1. Immm LiC(101) on a Cc Cu2GeS3(010) substrate, lattice match 2: r²SCAN+rVV10 with HSE06 band edges valence offset (film less substrate) -2.93 eV, conduction offset (film less substrate) 0.480 eV
2. Fm-3m Li2Se(111) on a F-43m InP(111)B substrate, lattice match 2: r²SCAN+rVV10 with HSE06 band edges valence offset (film less substrate) -1.69 eV, conduction offset (film less substrate) 0.605 eV
3. I41/a SrWO4(001) on a Fd-3m La2Sn2O7(100) substrate: r²SCAN+rVV10 with HSE06 band edges valence offset (film less substrate) 0.765 eV, conduction offset (film less substrate) 2.27 eV
4. Pm-3m CsPbBr3(110) on a P63/mmc Al5C3N(0001) substrate: r²SCAN+rVV10 with HSE06 band edges valence offset (film less substrate) -0.432 eV, conduction offset (film less substrate) -1.71 eV
5. Pbca HfO2(001) on a P63mc ZnO(10-10) substrate: r²SCAN+rVV10 with HSE06 band edges valence offset (film less substrate) -1.70 eV, conduction offset (film less substrate) 1.79 eV [measured: the interface of HfO2 with ZnO: conduction band offset 2.29 eV (HfO2's edge is the higher)]
6. Cmc21 BaZnF4(010) on an I-42d SiO2(100) substrate: r²SCAN+rVV10 with HSE06 band edges valence offset (film less substrate) 0.743 eV, conduction offset (film less substrate) 0.0823 eV
7. I41/amd ScVO4(110) on a Pmn21 Cu2HgSiS4(110) substrate: r²SCAN+rVV10 with HSE06 band edges valence offset (film less substrate) -2.84 eV, conduction offset (film less substrate) -0.343 eV
8. P42/mnm MgF2(110) on F-43m GaSb(110): r²SCAN+rVV10 with HSE06 band edges valence offset (film less substrate) -6.70 eV, conduction offset (film less substrate) 2.32 eV
9. F-43m AlSb(110) on a Fm-3m MgO(100) substrate: r²SCAN+rVV10 with HSE06 band edges valence offset (film less substrate) 3.47 eV, conduction offset (film less substrate) -1.67 eV
10. Pc Ag2ZnSiS4(010) on an I-42d CuInS2(101) substrate: r²SCAN+rVV10 with HSE06 band edges valence offset (film less substrate) -1.03 eV, conduction offset (film less substrate) 0.766 eV
11. F-43m SiGe(110) on a Pm-3m RbCaF3(110) substrate: r²SCAN+rVV10 with HSE06 band edges valence offset (film less substrate) 6.19 eV, conduction offset (film less substrate) -1.52 eV
12. P21/m ZrS3(001) on Fm-3m Mg2Ge(110): r²SCAN+rVV10 with HSE06 band edges valence offset (film less substrate) -1.22 eV, conduction offset (film less substrate) 0.329 eV
13. F-43m AlSb(110) on Pnma BaCeO3(001): r²SCAN+rVV10 with HSE06 band edges valence offset (film less substrate) 2.92 eV, conduction offset (film less substrate) 0.572 eV
14. R-3m RbSmS2(0001) on a P63/mmc GaS(0001) substrate: r²SCAN+rVV10 with HSE06 band edges (remark: 4f levels left out) valence offset (film less substrate) 1.85 eV, conduction offset (film less substrate) 2.66 eV
15. Fm-3m BaS(100) on Imma SiB3(100): r²SCAN+rVV10 with HSE06 band edges valence offset (film less substrate) -1.43 eV, conduction offset (film less substrate) -0.556 eV
16. P4/nmm LaSF(001) on an I-42d ZnGeAs2(100) substrate: r²SCAN+rVV10 with HSE06 band edges valence offset (film less substrate) -2.44 eV, conduction offset (film less substrate) -1.11 eV